First-principles data

hydroxylated monoclinic HfO2(001), with 7.6 bridging OH per nm², F atom (in F5Mo; bonded to Mo; accepting an H bond from O; one of 4 alike) of reacted MoF6 (split into F5MoO (with O from the slab, on Hf) and F (on Hf)), coverage 0.95 per nm² | PBEsol ΔSCF on r2SCAN+rVV10 geometries (remark: not checked against measurements; other products may be lower) | F 1s binding energy shift relative to F bonded to Mo in gas-phase MoF6 -2.45 eV
single In adatom at a close-packed step of Rh(100) | RPBE | energy change for attachment to the step from the lower terrace, relative to the terrace site -0.320 eV
silicon (111) capped with CH3, one group per top silicon atom, one impact of a neutral 50 eV Ar atom, incident along the normal, on a line that passes 1.03 Å from H 2.3 Å above the top and 1.30 Å from H 2.3 Å above the top, slab at 0 K, at the moment of the greatest force on the projectile | r2SCAN molecular dynamics (remark: one trajectory, not a mean) | projectile force F_proj 40.5 eV/Å | nearest-neighbour projectile–Si separation dNN 1.52 Å | projectile KE 10.76 eV
bare zinc-blende ZnS(110), surface Zn atom (bonded to 3 S, and to Br of the adsorbate; 0.1 Å below the adsorbate-free surface's top heavy atom) beside reacted HBr (split into Br (on Zn) and H (on S)), coverage 0.82 per nm² | r2SCAN ΔSCF on r2SCAN+rVV10 geometries (remark: its lab check passed, but had no case like this; other products may be lower) | Zn 2p3/2 BE shift from the substrate signal -0.48 eV | initial-state contribution to the Zn 2p3/2 core-level shift relative to the substrate peak -0.79 eV | final-state (screening) contribution to the Zn 2p3/2 binding energy shift from the substrate line 0.31 eV
the aqueous cleavage of the Si-N bond of SiF3-NHSi(NH2)3 (a cluster model of silicon nitride) by OH⁻, 3 further explicit waters, etchant at 1 mol/L, an alternative to the lowest path found, associative path | r2SCAN-D4/SMD//B3LYP-D4 (remark: this method missed its lab check; ωB97M-V's Si-N barriers are far below those from measured etch rates) | ΔG‡ at 25 °C (maximum rise in G from the reactants or any prior minimum) 52.0 kJ mol⁻¹
cubic Y2O3 (space group Ia-3, #206), Al_Y, charge -1, spin 1/2, on the Y site with 6 O at a mean 2.28 Å, about C1 symmetry, nucleus: O with 4 Y at 2.21 to 2.28 Å, 4.14 Å from the atom with the most spin | hybrid DFT (HSE06) (remark: the sign means little, as η is near 1) | electric quadrupole interaction constant eQV_zz/h of O-17 -0.84 MHz | EFG asymmetry parameter η 0.95
α-quartz SiO2(0001) with 9.7 geminal silanols per nm², etch step (*O)2Si(OH)2 + HF(g) + NH3(g) → (*O)2SiF(OH) + H2O(g) + NH3(g) (HF replacing OH, with NH3 as the proton's relay), 1.44 nm² cell | HSE06-D3(BJ)//r2SCAN+rVV10 (remark: not checked against measurements; a proton is already shared or passed in the adsorbed state) | ΔEco-ads of the two molecules prior to reaction (negative means binding) -1.32 eV
splitting of Al(CH2CHCH2)* into Al* and CH2CHCH2* on the Al-terminated (100) facet of NiAl | rev-vdW-DF2 (remark: this method missed its lab check; the saddle has no imaginary mode on a rigid slab; the barrier may be too low, as DFT didn't follow the whole path) | activation barrier relative to the adsorbed reactant 0.30 eV
zinc-blende GaSb (space group F-43m), interstitial H, charge +1, no free-carrier scattering, 1e20 defects/cm³ | PBEsol (partly with r2SCAN force constants) + T-matrix and Boltzmann transport (remark: the same calculation in r2SCAN missed its lab check on dopants that give free carriers; the defect's scattering is probably a little low; the host's gap nearly or wholly closes in this functional; rough, as an atom is too loosely held to be harmonic) | defect contribution to the mean phonon scattering rate at 0.5 THz 0.093 ns⁻¹ | defect contribution to the mean phonon scattering rate at 1 THz 8.1 ns⁻¹ | defect contribution to the mean phonon scattering rate at 1.5 THz 39 ns⁻¹ | defect contribution to the mean phonon scattering rate at 2 THz 21 ns⁻¹ | defect contribution to the mean phonon scattering rate at 3 THz 3.2 ns⁻¹
wurtzite-type GaN with zinc substituted on 4.17% and germanium on 4.17% of the cation sites, stress-free, one quasi-random Ga44Zn2Ge2N48 cell, lowest unconstrained path found for polarization reversal in 48 formula units | HSE06 on r2SCAN+rVV10 geometries | calculated energy gap (at the transition state) 2.92 eV
4H-SiC (space group P63mc, #186), O_i-Ti_Si pair, 4H polytype, charge -1, spin 1/2, on the quasi-cubic site of Si, about Cs symmetry, nucleus: Si with 4 C at 1.84 to 1.92 Å, 2.96 Å from the atom with the most spin | r2SCAN on HSE06 geometries (remark: this charge is never the stable one; sensitive to the k-mesh) | local spin population from Voronoi analysis 0.065 electrons
gaseous Me-amd, name: the neutral radical of the N,N'-dimethylacetamidinato ligand | binary-encounter-Bethe (BEB) theory on G0W0 levels//ωB97X-D3(BJ) (remark: not checked against measurements) | Maxwellian electron-impact ionization rate coefficient at Te = 2 eV 3.4e-16 m³/s | Maxwellian electron-impact ionization rate coefficient at Te = 3 eV 2.8e-15 m³/s | Maxwellian electron-impact ionization rate coefficient at Te = 5 eV 1.9e-14 m³/s | Maxwellian electron-impact ionization rate coefficient at Te = 10 eV 1e-13 m³/s